MgSiSbAs in I2₁2₁2₁, orthorhombic by DFT-PBEsol -> hole eff. mass (directional harmonic avg.) 0.163 m₀
LuHfZr₂N₄ in P2/m, monoclinic by DFT-PBEsol -> θD from elastic constants 585.1 K
tetragonal tungstia in P4/nmm, tetragonal, shear strain of +6.75% between the [100] and [001] directions by vdW-DF3-opt2 -> calculated Eg^dir 0.606 eV; vs measured: unstrained WO3 (P21/c): smallest direct gap 3.5 eV (direct optical gap, photoelectrochemical)
TiNbNi₂Zn₂ in P3̄m1, trigonal, (0001) biaxial strain, ε∥ = +1.5%, ε⊥ = 0 by HLE17 -> density of states within about 0.2 eV of the Fermi energy 0.681 states/eV per atom
CoCu₅Ni₂ in I4/mmm, tetragonal by DFT-PBEsol -> density of states within about 0.2 eV of the Fermi energy 1.082 states/eV per atom, spin polarisation in the vicinity of the Fermi level -50.13 %, Voigt–Reuss–Hill shear modulus 67.82 GPa, Young's modulus (Voigt–Reuss–Hill average) 181.7 GPa, elastic constant C11 232.7 GPa, elastic constant C12 159.6 GPa
Nb2Mo3Se10 in Cm, -3.6% biaxial strain in the (001) plane by r2SCAN+rVV10 -> density of states within about 0.4 eV of the Fermi energy 0.284 states/eV per atom, strain energy per atom 23.14 meV atom⁻¹, average in-plane normal stress (+ tensile, − compressive) -5.359 GPa
HfPd₉Sn₂ in P4/mmm, tetragonal by PET-MAD-S 1.6 (machine-learned potential) -> formation energy -0.63 eV atom⁻¹
C₆H₁₄Cl₄CoSb₂ in P2₁/c, monoclinic by HSE06+D3 -> calculated energy gap 4.63 eV
C₂₀H₁₄MnO₁₀ in P1̄, triclinic by r2SCAN+rVV10 -> net spin moment 0.11 μB/atom
MgBiF₆ in R3̄m, rhombohedral, at 8 gigapascals by DFT-PBEsol -> density of states within about 0.2 eV of the Fermi energy 0.305 states/eV per atom
Ca₂HfBiO₆ in R3, rhombohedral, +3% uniaxial strain parallel to [11̄00] by MACE-MPA-0 (machine-learned potential) -> strain energy per atom 6.365 meV atom⁻¹, applied uniaxial stress (σ > 0 for tension) 4.745 GPa
Au₄AgPd in C2/m, monoclinic by DFT (r2SCAN) -> mass per unit volume 16.28 g cm⁻³, average nearest-neighbor distance 2.865 Å, unit-cell parameter a 4.993 Å, b 8.676 Å, c lattice constant 4.973 Å, interaxial angle β in the conventional cell 108.4 °